Formula  Method  Remark  per-path rate constant for hopping in the lowest-barrier direction at 25 °C [s⁻¹]  per-path rate constant for hopping in the lowest-barrier direction at 100 °C [s⁻¹]  per-path rate constant for hopping in the lowest-barrier direction at 250 °C [s⁻¹]  per-path rate constant for hopping in the lowest-barrier direction at 400 °C [s⁻¹]
a single Pb adatom on graphene  transition-state theory on rev-vdW-DF2 with r²SCAN+rVV10's prefactor  the same calculation in r2SCAN+rVV10 missed its lab check on barriers; only a scale, as the barrier is under 3 kT  2.3e+11  2.4e+11  2.5e+11  2.6e+11